clean (111) surface of iridium, surface Ir atom (bonded to H and 9 Ir; level with the adsorbate-free surface's top heavy atom; one of 2 alike) beside reacted SiH2Cl2 (split into Cl2Si (on Ir) and 2 × H (on Ir)), adsorbed at a surface density of 0.98 × 10¹⁴ per cm² by r2SCAN on r2SCAN+rVV10 geometries (remark: other products may be lower) → net Bader charge of the iridium atom in the ground state -0.05 e, Q_Bader of Ir (final state, incl. core-hole charge) -0.20 e